crystal, space group, functional, result, measured
trigonal Zr2BCl2, P-3m1, r2SCAN+rVV10, density 4.56 g/cm³; energy above competing phases -82 meV/atom; cohesive energy 5.84 eV/atom; states at Fermi level 0.22 per eV per atom, -
CsCeNb2O7, P4/mmm, DFT (r2SCAN), density 5.52 g/cm³; energy above competing phases 19 meV/atom; cohesive energy 6.47 eV/atom, -
monoclinic Ti3CN, C2/m, DFT (r2SCAN), shear modulus 132 GPa; Young's modulus 323 GPa, -
tetragonal LiZn2AlS4, P-42m, DFT (r2SCAN), net moment 0.00 μB/atom, -
rhombohedral CrTeO3F3, R3, r2SCAN+U, shear modulus 60 GPa; Young's modulus 138 GPa, -
Zr2Hg3Cd3, R-3m, DFT (r2SCAN), energy of formation -0.14 eV/atom, -
triclinic LiZr3I6, P-1, r2SCAN+D3, net moment 0.00 μB/atom, -
monoclinic PbSnS2, P2_1/m, hybrid DFT (HSE06), computed band gap 1.46 eV, PbSnS2 (Pnma): optical gap 1.05 eV
KCl3, P2/m, DFT (r2SCAN), net moment 0.00 μB/atom, -
orthorhombic TlCu2Br3, Cmcm, hybrid DFT (HSE06), computed least direct gap 3.31 eV, -
orthorhombic HoWN3, Pnma, DFT-PBE, density 10.92 g/cm³; energy above competing phases 53 meV/atom; states at Fermi level 0.01 per eV per atom, -
TlCuMnSe2, I-4m2, DFT (r2SCAN), largest atomic moment 4.06 μB; magnetisation 0.00 T; lead of parallel spins over the best other order -140 meV per magnetic atom, -